With DFT (r2SCAN), we obtain for NdOSbZn in P4/nmm a nearest-neighbour Nd–O distance of 2.37 Å and a nearest-neighbour Zn–Sb distance of 2.71 Å.